First-principles data

Compound  Case  Method  Remark  Result
bare monoclinic HfO2(001)  surface O atom (bonded to 2 Hf, and to C of the adsorbate; 0.2 Å above the adsorbate-free surface's top heavy atom) beside intact adsorbed CO, coverage 0.95 per nm²  HSE06 ΔSCF on r²SCAN+rVV10 geometries  its lab check passed, but had no case like this; the surface is metastable, as it has a lower form; a bond of the surface opens  core-level O 1s binding energy (from the vacuum level of the adsorbate-free surface, calibrated to one measured line) 537.88 eV; core-level O 1s binding-energy shift (relative to the substrate's own line) 1.84 eV
(101) face of alpha-cristobalite SiO2 carrying 4.9 hydroxyls per square nanometre as single silanols  O atom (in CH3O3Zn; bonded to 2 O) of the adsorbed product of the step O-ZnMe* + O3 → O-Zn(OOOMe)* (earlier: ZnMe2 binds at O-H and loses Me as CH4), adsorbate coverage of 0.61 per nm²  r²SCAN ΔSCF on r²SCAN+rVV10 geometries  its lab check passed, but had no case like this; the product may have lower forms; less sure, as electrons probably drifted into a level that the hole pulls down  core-level O 1s binding energy (from the vacuum level of the adsorbate-free surface, calibrated to one measured line) 540.46 eV; core-level O 1s binding-energy shift (relative to the substrate's own line) 2.48 eV; final-state (screening) part of the O 1s shift (relative to the substrate's own line) -0.29 eV
hydroxylated (0001) surface of wurtzite ZnO with 5.6 bridging OH groups per nm²  surface O atom (bonded to 2 Zn, and to Sn of the adsorbate; 0.2 Å above the adsorbate-free surface's top heavy atom) beside the adsorbed product of the step O-SnMe3* + H2O → O-SnMe2(OH)* + CH4 (earlier: SnMe4 binds at O-H and loses Me as CH4), adsorbate coverage of 0.92 per nm²  r²SCAN ΔSCF on r²SCAN+rVV10 geometries  its lab check passed, but had no case like this; the slab has an unscreened polarization field; the slab's own field lowers the top's lines by roughly 0.2 eV against the substrate's; the product may have lower forms  core-level O 1s binding energy (from the vacuum level of the adsorbate-free surface, calibrated to one measured line) 533.15 eV; core-level O 1s binding-energy shift (relative to the substrate's own line) -0.12 eV; initial-state part of the O 1s shift (relative to the substrate's own line) -0.21 eV
hydroxylated α-Al2O3(0001) surface with 15.3 bridging OH groups per nm²  surface O atom (bonded to 2 Al, and to Al of the adsorbate; accepting an H bond from O; 0.1 Å below the adsorbate-free surface's top heavy atom) beside the adsorbed product of the step O-AlMe(OiPr)* + O3 → O-Al(OiPr)(OOOMe)* (earlier: AlMe2(OiPr) monomer binds at O-H and loses Me as CH4), adsorbate coverage of 0.73 per nm²  PBEsol ΔSCF on r²SCAN+rVV10 geometries  its lab check passed, but had no case like this; the product may have lower forms  core-level O 1s binding energy (from the vacuum level of the adsorbate-free surface, calibrated to one measured line) 534.01 eV; core-level O 1s binding-energy shift (relative to the substrate's own line) -0.33 eV